Calculated properties

At the DFT (PBEsol) level, MgO in the B1 (NaCl) phase (film orientation: (111), biaxial strain: +2%, SG: R3̄m, axes: pseudocubic a ≤ b ≤ c, T: 0 K, single domain, constant strain) (remark: not checked against measurements; r2SCAN+rVV10 misses the rise in permittivity seen in real (Be,Mg)O films) shows an avg. static dielectric constant κ of 11.3, a static out-of-plane permittivity of 11.2, a static dielectric constant ε_0 in the a direction of 11.3, an ε_b(0) of 11.3 and a static k value in the c direction of 11.3.

At the r2SCAN meta-GGA level, monoclinic ZrO₂ in P21/c symmetry with an Ce fraction of 12.5% on the cation sites, dopants occupying neighbouring cation planes in turn, the planes normal to c of the polar phase (Zr₂₈Ce₄O₆₄ supercell, zero stress) shows a mean static dielectric constant at fixed strain of 21.9, a smallest principal static relative permittivity, strain-clamped of 18.5, an intermediate principal value of the clamped static dielectric tensor of 22.7 and an ε_max^S (static, largest principal value) of 24.4.

At the DFT (PBEsol) level, perovskite SrHfO3 with 1 Y for Hf and 1 F for O in 8 formula units (lowest arrangement found, stress-free, space group P1, pseudocubic axes a ≤ b ≤ c, single domain at 0 K and fixed strain) (remark: the same calculation in r2SCAN+rVV10 missed its lab check) shows an avg. static dielectric constant κ of 29.0, a static dielectric constant ε_0 in the a direction of 32.4, an ε_b(0) of 27.1 and a static k value in the c direction of 27.5.

At the r2SCAN+rVV10 level, Si-doped m-ZrO₂ (P21/c), 6.25 cat% Si (polar-phase (111) in-plane lattice, ε_∥ = -2%, this phase in its lowest-energy epitaxial orientation, single quasirandom Zr₃₀Si₂O₆₄ supercell) (remark: not checked against measurements; the monoclinic phase is strongly distorted) shows a mean static dielectric constant at fixed strain of 22.2, an ε_r,⊥ (static, clamped), long axis ~55° and twofold axis ~55° to the film's normal, normal within its acute angle of 20.1, an average high-frequency dielectric constant ε_∞ of 4.77, a smallest principal static relative permittivity, strain-clamped of 16.7, an intermediate principal value of the clamped static dielectric tensor of 21.5 and an ε_max^S (static, largest principal value) of 28.5.

According to r2SCAN meta-GGA, polar orthorhombic Hf₀.₅Zr₀.₅O₂ (space group Pca2_1) with 6.25% of the cations replaced by La and 6.25% by Ta (cell and ions relaxed to zero stress, single Hf₁₄Zr₁₄La₂Ta₂O₆₄ SQS cell) has a mean static dielectric constant at fixed strain of 25.8, a static dielectric constant along the long a axis at fixed strain of 22.0, a constant-strain static dielectric constant, b-axis component of 28.5 and a static relative permittivity ε_r along the polar c-axis at constant strain of 26.8.

According to DFT (PBEsol), perovskite BaTiO3 with 7 Ca for Ba in 8 formula units (one quasi-random cell, stress-free, space group Pm, pseudocubic axes a ≤ b ≤ c, single domain at 0 K and fixed strain) (remark: the same calculation in r2SCAN+rVV10 missed its lab check; the cell is polar, so this may be a frozen ferroelectric's response) has an avg. static dielectric constant κ of 103, a static dielectric constant ε_0 in the a direction of 194, an ε_b(0) of 54.1 and a static k value in the c direction of 62.6.

According to r2SCAN meta-GGA, barium-doped Hf₀.₅Zr₀.₅O₂ in the polar Pca2_1 phase, Ba on 3.12% of cation sites with compensating V_O on 1.56% of O sites ((001) film, in-plane biaxial strain -1%, a single quasi-random Zr₁₆Hf₁₅BaO₆₃ configuration) (remark: not checked against measurements) has a mean static dielectric constant at fixed strain of 23.1, a κ along the surface normal of the film (static, fixed strain) of 25.0, an average high-frequency dielectric constant ε_∞ of 4.86, a static dielectric constant along the long a axis at fixed strain of 20.3, a constant-strain static dielectric constant, b-axis component of 23.8 and a static relative permittivity ε_r along the polar c-axis at constant strain of 25.0.

According to r2SCAN+rVV10, barium-doped HfO₂ in the polar Pca2_1 phase, Ba on 3.12% of cation sites with compensating V_O on 1.56% of O sites ((001) film, in-plane biaxial strain -3%, a single quasi-random Hf₃₁BaO₆₃ configuration) (remark: not checked against measurements) has a mean static dielectric constant at fixed strain of 19.5, a κ along the surface normal of the film (static, fixed strain) of 21.7, an average high-frequency dielectric constant ε_∞ of 4.75, a static dielectric constant along the long a axis at fixed strain of 17.2, a constant-strain static dielectric constant, b-axis component of 19.4 and a static relative permittivity ε_r along the polar c-axis at constant strain of 21.7.

At the r2SCAN+rVV10 level, monoclinic (P21/c) ZrO2 with Ga on 12.5% of the cation sites and Nb on 12.5% of the cation sites (stress-free, one quasi-random Zr24Ga4Nb4O64 cell) shows a mean static dielectric constant at fixed strain of 21.7, a smallest principal static relative permittivity, strain-clamped of 17.7, an intermediate principal value of the clamped static dielectric tensor of 22.4 and an ε_max^S (static, largest principal value) of 24.9.

At the DFT-LDA level, NaCl-type MgO with 2 Be substituted for Mg per 16 formula units (one quasi-random cell, (001) film at 0% biaxial strain, space group Cm, pseudocubic axes a ≤ b, single domain at 0 K and fixed strain) (remark: the same calculation in r2SCAN+rVV10 missed its lab check; r2SCAN+rVV10 misses the rise in permittivity seen in real (Be,Mg)O films) shows an avg. static dielectric constant κ of 9.85, a static out-of-plane permittivity of 9.59, a static dielectric constant ε_0 in the a direction of 9.60, an ε_b(0) of 10.4 and a static k value in the c direction of 9.59.

According to DFT-LDA, La-doped m-HfO₂ (P21/c), 6.25 cat% La, with 1.56% compensating O vacancies (polar-phase (001) in-plane lattice, ε_∥ = -1%, this phase in its lowest-energy epitaxial orientation, single quasirandom Hf₃₀La₂O₆₃ supercell) (remark: not checked against measurements) has a mean static dielectric constant at fixed strain of 17.7, a clamped out-of-plane static dielectric constant with the long axis normal to the film and the 2-fold axis in-plane of 15.2, an average high-frequency dielectric constant ε_∞ of 5.02, a smallest principal static relative permittivity, strain-clamped of 14.9, an intermediate principal value of the clamped static dielectric tensor of 18.6 and an ε_max^S (static, largest principal value) of 19.5.

According to DFT (PBEsol), rutile TiO2 with 1 Al for Ti and 1 P for Ti in 8 formula units (lowest arrangement found, stress-free, space group P1, the ideal rutile cell's axes a ≤ b, single domain at 0 K and fixed strain) (remark: the same calculation in r2SCAN+rVV10 missed its lab check; the cell is polar, so this may be a frozen ferroelectric's response; undoped rutile TiO2 comes out much too soft) has an avg. static dielectric constant κ of 44.3, a static dielectric constant ε_0 in the a direction of 36.2, an ε_b(0) of 45.1 and a static k value in the c direction of 51.7.